DFT results

formula & space group & system & functional & remark & result \\
\hline
Co6Zn3Si2Ge & Cmmm & +2% biaxial strain in the (001) plane, other dimensions held & r2SCAN meta-GGA & - & mean distance to the nearest neighbour 2.402 Å; shortest distance from Co to its first shell of neighbours 2.346 Å; longest distance from Co to its first shell of neighbours 2.845 Å \\
NiPd3In8 & Pm-3m & - & DFT (PBEsol) & - & bulk modulus 92 GPa \\
half-Heusler ZrRhSb & - & (110) biaxial strain, ε = +1% & r2SCAN meta-GGA & - & density 8.303 g/cm³; mean distance to the nearest neighbour 2.725 Å; shortest distance from Rh to its first shell of neighbours 2.723 Å; longest distance from Rh to its first shell of neighbours 2.753 Å; strain normal to the (110) plane -0.844 % \\
rhombohedral Ca2Ni3Sn & R-3m & - & DFT (PBEsol) & - & resistivity times mean free path, ρλ (in the basal plane) 18.43 10⁻¹⁶ Ω m²; resistivity times mean free path, ρλ (along c) 8.125 10⁻¹⁶ Ω m²; Poisson's ratio (Hill average) 0.315; longitudinal speed of sound in a polycrystal 4.842 km/s; transverse speed of sound in a polycrystal 2.516 km/s; elastic Debye temperature 324.9 K \\
monoclinic Sr4Te2BrCl3 & Cm & - & HSE06+D3(BJ) & - & formation energy -2.45 eV per atom \\
rock-salt titanium carbide & Fm-3m & - & r2SCAN meta-GGA & - & density of states within about 0.4 eV of the Fermi level 0.139 states/eV per atom; highest zone-centre vibration of the computed cell 656.1 cm⁻¹ \\
tetragonal ZrSnS4 & I-4 & - & PET-OMat-S (machine-learned potential) & - & bulk modulus 9 GPa \\
monoclinic aluminum niobate & P2/c & (100) biaxial strain, ε = +1% & GW (G0W0@PBEsol) & - & theoretical band gap 4.86 eV \\
tetragonal Ir2PdAl3 & P4/mmm & fixed Ir2PdGa3 cell & HSE06 hybrid DFT & - & theoretical band gap 0.00 eV \\
monoclinic SnSi5P6 & Cm & - & HSE06 hybrid DFT & doubtful: it includes the strain energy of another functional's geometry & formation energy -0.11 eV per atom \\
orthorhombic CdZn3SeTe3 & Amm2 & - & r2SCAN meta-GGA & without LO-TO splitting & highest zone-center phonon 176 cm⁻¹ \\
monoclinic Al4SeS5 & Cm & - & r²SCAN+D3(BJ) & - & mean distance from Se to its nearest neighbour 2.448 Å; mean distance from S to its nearest neighbour 2.256 Å \\